DFT results

Y3Pd2PtIn3 (P-62m) / r²SCAN / average volume of yttrium atoms by Bader partitioning: 15.9 Å³ / average volume of palladium atoms by Bader partitioning: 27.0 Å³ / average volume of platinum atoms by Bader partitioning: 25.6 Å³ / average volume of indium atoms by Bader partitioning: 22.9 Å³